Simulation summary

Compound & Symmetry & System & Functional & Remark & Result & measured \\
\hline
GaCo$_3$Fe$_2$(10-10) surface & P-3m1 & 10.3 Å film & HSE & - & net spin moment 1.9 μ_B/atom & - \\
NbHf$_2$CN$_2$ & I4mm & tantalum-on-hafnium substitution (next to 4 C and 2 N), 1 in 10 & SCAN & doubtful: it includes the strain energy of another functional's geometry & ΔE$_{sub}$ 1.2 eV & - \\
Cu$_4$Pt$_3$ & I4/mmm & - & GGA-PBEsol & - & elastic constant C$_{33}$ 221.9 GPa; elastic constant C$_{44}$ 115.5 GPa; ν$_{VRH}$ 0.345; polycrystalline P-wave velocity 4.514 km/s; v$_t$ (polycrystal) 2.197 km/s; Debye temperature from elastic constants 312.9 K & - \\
Cu$_2$CeLiP$_2$ & - & film, in (11-20) orientation,, about 8 Å thick & HSE & doubtful & EA 3.3 eV & - \\
thallium monobromide (TlBr) & P6$_3$/mmc & mercury-on-thallium substitution, 1 in 18 & GGA-PBEsol & - & ΔE$_{sub}$ 1.6 eV & - \\
La$_2$MgGeO$_6$ & R-3 & gadolinium-on-lanthanum substitution, 1 in 6 & GGA-PBEsol & - & a 5.500 Å; lattice parameter c 13.20 Å; mean dopant-site bond length (CN = 3) 2.298 Å; relative change in volume per atom -0.783 % & - \\
W$_2$Te$_3$Se$_3$ & P-1 & - & mBEEF & doubtful: it includes the strain energy of another functional's geometry & enthalpy of mixing ΔH$_{mix}$ from the Cmcm end members WTe$_3$ and WSe$_3$ 16.96 meV atom⁻¹ & - \\
Ni3P & Cmcm & (001) surface, 13.1 Å film & HSE & - & electronic density of states near the Fermi level (within about 0.2 eV) 0.371 states/eV per atom & - \\
platinum (Pt) & - & - & MACE-MPA-0 (machine-learned potential) & - & polycrystalline P-wave velocity 3.913 km/s; v$_t$ (polycrystal) 1.544 km/s; Debye temperature from elastic constants 207.9 K & longitudinal speed of sound = 4075 m/s (fcc), transverse speed of sound = 1730 m/s (293 K), Debye temperature = 230 K (moderate-temperature value) \\
IrFeCa$_2$O$_6$ & C2/m & neutral iron monovacancy, 40-atom cell & optPBE-vdW & not the ground state; doubtful & electronic density of states near the Fermi level (within about 0.4 eV) 0.596 states/eV per atom; electron spin polarization in an energy window around E$_F$ 14.33 %; total spin magnetic moment of the cell 9.13 μ_B; largest local spin magnetic moment μ$_{spin}$ 3.628 μ_B & - \\
pyrite-type SnN$_2$(001) surface & - & 5.1 Å film & HSE & - & surface energy 1.6 J/m^2 & - \\
Al$_4$NiRh$_2$(0001) surface & R-3m & 13.3 Å film & PBEsol+DMFT & - & largest local d moment surviving at long times in the paramagnet 0.033 μ_B; largest unscreened (instantaneous) d-shell local moment 1.085 μ_B; mass enhancement factor 1.067 & - \\
TiRhSi & Pnma & - & r2SCAN+SOC & - & electronic density of states near the Fermi level (within about 0.4 eV) 0.692 states/eV per atom & - \\
Y2SnC & P63/mmc & (10-10) surface, 15.5 Å film & WC & - & electron work function 2.3 eV & - \\
LuNaO$_2$(10-10) surface & R-3m & 3.8 Å film & HSE & - & calculated band gap E$_g$ 1.6 eV & - \\
Ga$_3$Sr$_3$N$_5$ & P-1 & neutral gallium monovacancy (site 1 of 3), 44-atom cell & HSE12 & - & calculated widest DOS gap near the Fermi level E$_F$ 1.383 eV; calculated E$_{LUMO}$ − E$_{HOMO}$ 1.383 eV; total spin magnetic moment of the cell 3 μ_B; largest local spin magnetic moment μ$_{spin}$ 0.740 μ_B & - \\
Ba4Hg2AsP3 & P1 & - & N12 & doubtful: it includes the strain energy of another functional's geometry & formation energy -0.7 eV atom⁻¹ & - \\
Sn$_2$Ni$_4$Sr(101) surface & I4/mcm & 8.2 Å film & HSE & doubtful: it includes the strain energy of another functional's geometry & surface energy 1.2 J/m^2 & - \\
Sn$_2$Co$_2$CuAg$_3$ & R-3m & neutral copper antisite on the cobalt site, 32-atom cell & HISS & doubtful & total spin magnetic moment of the cell 12.45 μ_B; largest local spin magnetic moment μ$_{spin}$ 1.926 μ_B & - \\
BiTlLiCs(11-20) surface & R3m & 4.9 Å film & optB88-vdW & - & EA 2.6 eV & - \\
fergusonite lutetium orthotantalate & C2/c & scandium-on-lutetium substitution, 1 in 4 & HSE & - & calculated widest DOS gap near the Fermi level E$_F$ 5.540 eV; calculated E$_{LUMO}$ − E$_{HOMO}$ 5.540 eV & - \\
La3Ir2 & R-3 & - & GGA-PBEsol & - & electronic density of states near the Fermi level (within about 0.4 eV) 0.786 states/eV per atom & - \\
Zr$_5$BSn$_3$ & P6$_3$/mcm & neutral zirconium monovacancy (17-fold site), 36-atom cell, from the pure elements & WC & doubtful: it includes the strain energy of another functional's geometry & E$_{form}$ 4.7 eV & - \\
Zn$_3$MgCa$_3$Sr & Fmmm & - & MACE-MPA-0 (machine-learned potential) & - & mean atomic volume 28 Å³ per atom & - \\